| Crystal | Case | Functional | Remark | Result |
|---|---|---|---|---|
| vitreous Si3N4 | reaction Si-N + H2 → Si-H + H-N of one molecule with one Si-N bond, local geometry of one site picked for low-energy transition and final states: 1.66 Å bond from the attacked Si (4 N ligands) to the leaving N (bound to 2 Si, 113° apart) | r2SCAN+rVV10 | this method missed its lab check on reaction energies; a learned potential made the glass; the attacked bond doesn't fully break | reaction energy (from the free gas and the empty glass, negative if favourable) -0.38 eV |
| gaseous HfCl4 | from the crystal with space group P2/c, 2 formula units per primitive cell | rev-vdW-DF2 | - | dipole moment 0.00 D; lowest harmonic wavenumber 100 cm-1 |
| the second transition state in the aqueous cleavage of the Si-O bond of Si(CH3)(OH)2-OSiH3 (a cluster model of a low-k organosilicate) by H3PO4 | 3 further explicit waters, etchant at 1 mol/L, associative path; at this point: Si-O breaks and H transfer | ωB97M-V/SMD//B3LYP-D4 | - | Si-O Wiberg bond order (bond to the leaving group) 0.39; intrinsic atomic orbital charge on the central Si 1.76 e; intrinsic atomic orbital charge on the leaving O -0.94 e |
| zirconium substituted on the hafnium site at the 180° domain wall on (010) in ferroelectric Pca2_1 Hf0.5Zr0.5O2 | with the tetragonal pattern kept and the polar layers in register, cations ordered in planes that alternate along c, at -2% biaxial strain across the polar axis, charge 0, defect at (0, 0, 0) of the non-polar parent's cell, one defect per 53 Å² of wall, wall moving with oxygen staying in its cation tetrahedron | r2SCAN on r2SCAN+rVV10 geometries | not checked against measurements | barrier for the same area of wall without the defect 0.078 eV |
| gas-phase reaction Pb(NMe2) → Pb + NMe2 | - | a collision-limit estimate on r2SCAN-D4//PBE0-D3(BJ) | not checked against measurements; spin-orbit coupling is treated only roughly | log10 of an upper bound on the high-pressure rate constant in s⁻¹ (200 °C) 1.5; log10 of an upper bound on the high-pressure rate constant in s⁻¹ (300 °C) 3.9; log10 of an upper bound on the high-pressure rate constant in s⁻¹ (400 °C) 5.7 |
| interstitial Cl in amorphous In-Zn oxide (In:Zn = 1:2) | at a site where it rests at charge -1 as a chloride ion, with Cl bonded to Zn at 2.30 Å, Zn at 2.43 Å, Zn at 2.46 Å, In at 2.92 Å, Fermi level at the conduction band minimum, against ½Cl2 | r²SCAN | a learned potential made the glass; not checked against measurements; one site in one model; includes a lasting rearrangement of the glass | formation energy (charge -1) -0.49 eV |
| amorphous In-Zn-O with In:Zn = 1:1 | O atom (bonded to 1 In and 3 Zn; to 1 In and 4 Zn without the defect; 3.95 Å from the defect) at interstitial H (charge +1; as a hydroxyl; nearest metals Zn at 2.4 Å, In at 2.5 Å, Zn at 2.6 Å, In at 2.7 Å and Zn at 2.7 Å) | r²SCAN | not checked against measurements; a learned potential made the glass; includes a lasting rearrangement of the glass; without the cell's charged background, about 0.2 eV higher per unit of positive charge; with the core hole its sign may differ | initial-state O 1s binding-energy shift (relative to its element's mean in the defect-free film) -0.29 eV; initial-state O 1s binding-energy shift (relative to the same atom without the defect) 0.07 eV |
| In/Ta-codoped ZrO2 in the antipolar Pbca phase, 6.25 cation% In and 6.25 cation% Ta | zero stress, one Zr28In2Ta2O64 special quasirandom structure (SQS) | r2SCAN+rVV10 | - | mean Bader charge of In 2.04 e; mean Bader charge of Zr 2.69 e; mean Bader charge of Ta 3.04 e; mean Bader charge of O -1.34 e |
| amorphous In-Zn-O with In:Zn = 1:3 | O atom (bonded to 1 In and 3 Zn; 3.06 Å from the defect) at interstitial H (charge +1; as a hydroxyl; nearest metals Zn at 2.5 Å, Zn at 2.5 Å, Zn at 2.6 Å, Zn at 2.6 Å and Zn at 2.6 Å) | r²SCAN | such values missed their lab check; a learned potential made the glass; includes a lasting rearrangement of the glass | quadrupole coupling C_Q of ¹⁷O 2.66 MHz; field-gradient asymmetry η 0.39 |
| thermal ALD of TaSi2 on Si-terminated TaSi2(10-12) from TaCl5, then SiHCl3, then H2 | doses: 10 Pa for 2 s then 100 Pa for 10 s then 100 Pa for 10 s, with 5 s purges | a mean-field microkinetic model on rev-vdW-DF2 (worse than guessing on published processes) | this model missed its lab check; some by-products' volatility is assumed; saturation is unsure, as dense layers rebuild the surface; no growth of TaSi2; that may be false, as this functional puts deposition too far uphill; not yet steady | net Si growth per cycle (100 °C) -0.042 atoms/nm²; net Ta growth per cycle (100 °C) 0.00 atoms/nm² |
| non-polar orthorhombic (Pbcn) HfO2 with Ce on 6.25% of the cation sites, with the dopants filling adjacent cation planes in turn, normal to the polar phase's c axis | fully relaxed Hf30Ce2O64 supercell | HSE06 on r2SCAN+rVV10 geometries | not checked against measurements | energy relative to the polar Pca21 phase -1.9 meV per formula unit |
| an O vacancy near the interface of amorphous ZrO2 on amorphous Al2O3 | 5.4 Å into the amorphous ZrO2 from interface 1, at a site bonded to 3 Zr, Fermi level at the VBM of amorphous ZrO2, against O2 molecules | HSE06 | one site in one model; not checked against measurements | formation energy (charge +1) 1.77 eV; formation energy (charge 0) 5.78 eV |